- otherwise hydrogen-covered silicon (110) face, band of the bend of SiH bonded to Si (mixed with the bend of SiH bonded to three Si; one mode per cell) at the reacting site after the step SiH3* → SiH* + H2(g) (at two bonded surface atoms (Si-SiH3 and Si-H)), 1.3 nm² cell: PBEsol (remark: the product may have lower forms) harmonic vibrational frequency 584 1/cm
- α-quartz silicon dioxide, B–Mg complex (B_Si–Mg_Si), charge 0, C1 symmetry, local vibrational mode: the 2nd highest of 4: r2SCAN (remark: its lab check passed, but had no case like this) harmonic frequency 1332 1/cm, harmonic vibrational frequency with the defect's ¹¹B replaced by ¹⁰B 1366 1/cm